Computed values

| Formula | Theory | Volume [Å³/atom] |
|---|---|---|
| sulvanite-type Cu<sub>3</sub>NbTe<sub>4</sub> | r2SCANh | 27 |